Calculated properties

We ran DD-PBE0 on HSE06 geometries on N-site S adjacent to a Ga vacancy in GaN (charge 0, spin 1, about C1 symmetry, nucleus: Ga with 4 N at 1.93 to 1.96 Å, 1.93 Å from the atom with the most spin, the higher in isotropic coupling's size of 2 such) (remark: the isotropic part lacks core polarization) and found that its isotropic hf interaction constant a of ⁶⁹Ga is -48.0 MHz and its ⁶⁹Ga anisotropic hyperfine parameter b (A∥ = a + 2b) is 0.43 MHz.

When Ga-site W in β-Ga$_2$O$_3$ (charge 0, spin 3/2, on the Ga site with 6 O at a mean 2.00 Å, about Cs symmetry, nucleus: Ga with 6 O at 1.92 to 2.08 Å, 3.1 Å from the atom with the most spin, mean of 2 alike) is calculated with DD-PBE0 on HSE06 geometries (remark: the isotropic part lacks core polarization), the isotropic hf interaction constant a of ⁶⁹Ga is 72.7 MHz and the ⁶⁹Ga anisotropic hyperfine parameter b (A∥ = a + 2b) is 0.88 MHz.

When Ga-site Si adjacent to P-site Te in GaP (charge +1, spin 1/2, about C3v symmetry, nucleus: Ga with 4 P at 2.35 to 2.39 Å, 3.93 Å from the atom with the most spin, mean of 6 alike) is calculated with DD-PBE0 on HSE06 geometries (remark: this charge is never the stable one; the isotropic part lacks core polarization), the isotropic hf interaction constant a of ⁶⁹Ga is 53.5 MHz and the ⁶⁹Ga anisotropic hyperfine parameter b (A∥ = a + 2b) is 4.04 MHz.

When As-site O adjacent to Ga-site Sn in GaAs (charge +1, spin 1/2, about C3v symmetry, nucleus: Ga with 1 O at 2.03 Å and 3 As at 2.44 to 2.51 Å, 3.82 Å from the atom with the most spin, mean of 3 alike) is calculated with HSE06 (remark: this charge is never the stable one; the isotropic part lacks core polarization), the isotropic hf interaction constant a of ⁶⁹Ga is -10.2 MHz and the ⁶⁹Ga anisotropic hyperfine parameter b (A∥ = a + 2b) is 1.86 MHz.